DFT results

unsupported (100) nanosheet comprising 4 cationic layers of orthorhombic Pca21-HfO₂, polar axis: c, in-plane lattice: relaxed, reference area: as cut, adsorbates: none
functional: r2SCAN+rVV10
remark: not checked against measurements
energy of the crystal that it was cut from relative to the bulk monoclinic (P21/c) phase: 44.8 meV per cation

unsupported (110) nanosheet comprising 6 cationic layers of t-Hf₀.₅Zr₀.₅O₂ (P42/nmc), indices based on a 3.6 × 3.6 × 5.2 Å unit cell, layered Hf/Zr ordering, 2 adsorbed HCl per face, 26 Å² surface cell
functional: r2SCAN on r2SCAN+rVV10 geometries
remark: not checked against measurements
energy of the crystal that it was cut from relative to the bulk monoclinic (P21/c) phase: 114.1 meV per cation